At the DFT-PBE level, the (11-20) surface of CdZnO2 in P3m1 (5.2 Å film) shows a surface energy of 0.69 J/m^2.

According to PET-OMat-S (machine-learned potential), the (100) surface of Au3Bi in Pmmn (7.0 Å film) has a surface energy of 0.66 J/m^2.